Calculated properties

Ga3AlSbPAs2 (space group Pm), biaxially strained by +0.75% in the (001) plane; DFT-PBEsol (remark: doubtful); electron band mass: 0.15 m_0
ordered Sn0.5Ge0.5O (space group Cmc21); DFT (LDA); electron band mass: 0.35 m_0
InAlO3 (space group Imma); vdW-DF; electron band mass: 0.26 m_0
In3AlGa2S3Se3 (space group Cm); r²SCAN+D3(BJ); electron band mass: 0.20 m_0
InAlP2 (space group R3m), on the lattice of GaAlP2; PBE+D3; electron band mass: 0.33 m_0
Mg6ZnS7 (space group R-3m); DFT-PBE; electron band mass: 0.41 m_0
Ba2H3NO6 (space group P-62m), +1% axial strain in the [0001] direction; DFT-r2SCAN; electron band mass: 3.69 m_0
ordered W0.75Mo0.25S2 (space group Imm2), -1% axial strain in the [100] direction; optB88-vdW (remark: doubtful); electron band mass: 0.63 m_0